Computed values

Within a mean-field microkinetic model on r2SCAN+rVV10//rev-vdW-DF2 (worse than guessing on published processes), thermal ALD of ScSi on Sc/Si-terminated ScSi(010) (axes c < a < b) from Sc(N(CH3)2)3, then SiH3N(CH3)2 (doses: 10 Pa for 2 s then 100 Pa for 10 s, with 5 s purges) (remark: this model missed its lab check; the model has no silicide that is richer in Si; growth from the precursor alone may be false; the model has no sink for the precursor's carbon, so any that stays limits growth; saturation is unsure, as dense layers rebuild the surface; no growth of ScSi, with solid SiC favoured; that may be false, as this functional puts deposition too far uphill) is found to have a net Sc gain per ALD cycle at a substrate temperature of 100 °C of 0.00 atoms/nm² and a net Sc gain per ALD cycle at a substrate temperature of 400 °C of 0.012 atoms/nm².